Calculated properties

[GGA-PBE] Bi1 Na6 Sb1 (#187), -0.5% [1-100] uniaxial strain: total energy per atom referenced to zero strain = 0.072 meV/atom, σ (uniaxial, tension positive) = -0.156 GPa
[r²SCAN] C1 La1 Lu1 O1 (#160): average volume per atom = 16.5 Å³ per atom